Computed values

Calculations on SiCl$_{3}$ adsorbate on the Si-terminated (011) surface of PtSi (axis setting b < a < c) precovered with 10.1 Pt atoms per nm² (surface cell area 1.58 nm²) with rev-vdW-DF2 (remark: an adsorbed state may be short-lived) yield a nearest-neighbour Cl_ads–Pt_surf distance of 2.46 Å, a nearest-neighbour Si_ads–Pt_surf distance of 2.31 Å and a longest Cl-Si bond length in the adsorbate of 2.31 Å.